crystal; space group; case; functional; remark; result
β-phase Si3N4 (0001) surface with areal densities of 6.0 NH2/nm² and 6.0 NH/nm²; -; band of the symmetric N-H stretch of NH2 bonded to Si (one mode per cell) at the reacting site after the step N-HfCl(NH2)2* + NH3 → N-Hf(NH2)3* + HCl (earlier: HfCl4 binds at N-H and loses Cl as HCl, then NH3 replaces the grafted group's Cl with NH2, releasing HCl (twice)), slab model with a cell area of 1.5 nm²; r2SCAN+rVV10; "such values missed their lab check in r2SCAN+rVV10; the product may have lower forms"; "harmonic vibrational frequency 3472 cm^-1; 0→1 transition wavenumber (Morse oscillator estimate) 3312 cm^-1; harmonic wavenumber with deuterium substituted for hydrogen 2513 cm^-1"
hydroxylated α-cristobalite SiO2(101) (single silanols, 4.9 OH/nm²); -; "band of the C-C stretch of CH3 bonded to C (mixed with the rock of CH3 bonded to C; skeletal bend at C bonded to three C and N; the highest in wavenumber of 3 such; 4 modes per cell) at the reacting site after the step O-H* + Mo(NtBu)2(NMe2)2 → O-Mo(NtBu)2(NMe2)* + HNMe2, slab model with a cell area of 1.6 nm²"; r2SCAN+rVV10; "such values missed their lab check in r2SCAN+rVV10; the product may have lower forms"; "mean harmonic wavenumber weighted by IR intensity 1231 cm^-1; harmonic wavenumber with deuterium substituted for hydrogen 1196 cm^-1"
clean a-InGaZnO4; -; band of the antisymmetric Zn-O stretch of O bonded to Al and two Zn (one mode per cell) at the reacting site after the step AlMe2* → AlMe* + Me* (earlier: AlMe3 monomer dissociates at its bond to Me), slab model with a cell area of 1.2 nm²; GGA-PBEsol; "such values missed their lab check in r2SCAN+rVV10; one small patch, and a learned potential made the glass; the product may have lower forms"; harmonic vibrational frequency 475 cm^-1
hexagonal La2O3; P-3m1, No. 164; Al_La–H_i pair, charge -1, Cs symmetry, local vibrational mode: the 2nd highest of 7; PBEsol at r2SCAN's lattice; -; vibrational wavenumber in the harmonic approximation using a cell with 70 sites and a single k point 876 cm^-1
H-terminated Si(100)-(2×1) (one H per dimer atom); -; "band of the skeletal bend at C bonded to two C and O (mixed with the skeletal bend at Ir bonded to four O and Si; the 4th highest in wavenumber of 4 such; 2 modes per cell) at the reacting site after the step Si-H* + Ir(acac)3 → Si-Ir(acac)2* + Hacac, slab model with a cell area of 1.2 nm²"; rev-vdW-DF2; the product may have lower forms; mean harmonic wavenumber weighted by IR intensity 425 cm^-1
hydroxylated bixbyite Y2O3(111), with 3.1 bridging OH per nm²; -; "gain peak (mostly the symmetric C-H stretch of CH3 bonded to Si; the higher in wavenumber of 2 such) in the infrared difference spectrum (after less before, reacting groups only, field normal to the surface, 20 cm-1 line width) of the step O-H* + SiMe3(NMe2) → O-SiMe3* + HNMe2, 1.9 nm² cell"; r2SCAN+rVV10; "such values missed their lab check in r2SCAN+rVV10; the product may have lower forms"; harmonic vibrational frequency 2979 cm^-1
HfO2; Pca21; Si on Hf's site next to interstitial O, charge +2, at a 3-fold site of O, C1 symmetry, local vibrational mode: the highest of 4, an asymmetric O-O-Si stretch; r²SCAN; its lab check passed, but had no case like this; "harmonic frequency 949 cm^-1; harmonic LVM frequency ω with ³⁰Si instead of ²⁸Si as the defect Si atom 946 cm^-1; harmonic wavenumber ν̃ of the doubly ¹⁸O-labelled defect (both ¹⁶O replaced) 919 cm^-1; harmonic vibrational frequency with one ¹⁶O atom 1.46 Å from the defect's O replaced by ¹⁸O 933 cm^-1"
Ru(0001) covered by a quarter monolayer of hcp-hollow O in a (2×2) structure; -; gain peak (mostly the C-H stretch of CH3 bonded to C) in the infrared difference spectrum (after less before, reacting groups only, field normal to the surface, 20 cm-1 line width) of the step ZnEt2 → ZnEt* + Et*, slab model with a cell area of 1.0 nm²; r2SCAN+rVV10; "such values missed their lab check in r2SCAN+rVV10; the product may have lower forms"; harmonic vibrational frequency 2638 cm^-1
diamond-cubic Ge; Fd-3m; As on Ge's site next to interstitial O, at the measured lattice, charge +1, C1 symmetry, local vibrational mode: the highest of 2, an asymmetric Ge-O-Ge stretch; HSE06; -; vibrational wavenumber in the harmonic approximation using a cell with 64 sites and a single k point 867 cm^-1
hydroxylated α-Al2O3(0001), with 15.3 bridging OH per nm²; -; band of the symmetric C-H stretch of CH3 bonded to Si (3 modes per cell) at the reacting site before the step O-SiMe3* + AlMe3 → O-AlMe2* + SiMe4 (earlier: SiMe3(NMe2) binds at O-H and loses NMe2 as HNMe2), 1.4 nm² cell; rev-vdW-DF2; such values missed their lab check in r2SCAN+rVV10; mean harmonic wavenumber weighted by IR intensity 2922 cm^-1
bare (111)-oriented Ir; -; band of the symmetric Ir-N stretch of NH2 bonded to two Ir (2 modes per cell) at the reacting site after the step N2H4 → NH2* + NH2* (N2H4 dissociates at its N-N bond), slab model with a cell area of 1.0 nm²; r2SCAN+rVV10; "such values missed their lab check in r2SCAN+rVV10; the product may have lower forms"; "mean harmonic wavenumber weighted by IR intensity 546 cm^-1; harmonic wavenumber with deuterium substituted for hydrogen 512 cm^-1"
α-quartz GeO2; -; Al_Ge–Si_Ge pair, charge -1, C1 symmetry, local vibrational mode: the 10th highest of 11, in a phonon gap; r²SCAN; its lab check passed, but had no case like this; "harmonic frequency 374 cm^-1; harmonic LVM frequency ω with ³⁰Si instead of ²⁸Si as the defect Si atom 373 cm^-1"
TiN(111), with a full layer of O in the places of the next N, and H on one O in three; -; band of the symmetric Mo-O stretch of O bonded to Mo (one mode per cell) at the reacting site after the step O-H* + MoO2Cl2 → O-MoO2Cl* + HCl, 0.9 nm² cell; r2SCAN+rVV10; "such values missed their lab check in r2SCAN+rVV10; an idealized termination; the product may have lower forms"; "harmonic vibrational frequency 967 cm^-1; harmonic wavenumber with deuterium substituted for hydrogen 962 cm^-1"
GaAs(110) surface with each top-layer Ga capped by one OH and each top-layer As by one H; -; band of the symmetric C-H stretch of CH3 bonded to Si (3 modes per cell) at the reacting site after the step O-H* + SiMe3(NMe2) → O-SiMe3* + HNMe2, slab model with a cell area of 1.4 nm²; GGA-PBEsol; the product may have lower forms; mean harmonic wavenumber weighted by IR intensity 2931 cm^-1
ZnTe; F-43m; Cl on Te's site next to P on Te's site, charge 0, Cs symmetry, local vibrational mode: the 3rd highest of 9, mainly a stretch of Zn-P; PBEsol at r2SCAN's lattice; -; vibrational wavenumber in the harmonic approximation using a cell with 64 sites and a single k point 313 cm^-1
bare Mo(110); -; "band of the bend of CH bonded to two C and two Mo (mixed with the C-C stretch of CH bonded to two C and two Mo; the 6th highest in wavenumber of 7 such; 4 modes per cell) at the reacting site before the step C5H5* → C5H4* + H* (earlier: Cp is adsorbed alone), 1.1 nm² cell"; r2SCAN+rVV10; such values missed their lab check in r2SCAN+rVV10; mean harmonic wavenumber weighted by IR intensity 899 cm^-1
hydroxylated MgO(111), with 13.1 bridging OH per nm²; -; "band of the bend of OH bonded to three Mg (the highest in wavenumber of 4 such; one mode per cell) at the reacting site after the step O-H* + Hf(NMe2)4 → O-Hf(NMe2)3* + HNMe2, 0.9 nm² cell"; GGA-PBEsol; "such values missed their lab check in r2SCAN+rVV10; the product may have lower forms"; harmonic vibrational frequency 929 cm^-1
clean (010) surface of the β polymorph of Ga2O3; -; "band of the symmetric Mo-O stretch of O bonded to Ga and Mo (mixed with the Ga-O stretch of O bonded to Ga and Mo; one mode per cell) at the reacting site after the step MoO2Cl2 → MoO2Cl* + Cl*, slab model with a cell area of 1.4 nm²"; rev-vdW-DF2; "such values missed their lab check in r2SCAN+rVV10; other bonds also changed, which the equation doesn't show; the product may have lower forms"; harmonic vibrational frequency 844 cm^-1
wurtzite GaN; -; Li_Ga–P_N pair, charge -2, C3v symmetry, local vibrational mode: the highest of 7, mostly of atoms other than the defect's Li; RPBE at r2SCAN's lattice; may lie within the host's longitudinal optical band; harmonic frequency 755 cm^-1
cuprite (Cu2O); -; N_O–V_O pair, charge 0, Cs but nearly C2v symmetry, local vibrational mode: the highest of 3; RPBE at r2SCAN's lattice; its lab check passed, but had no case like this; harmonic frequency 728 cm^-1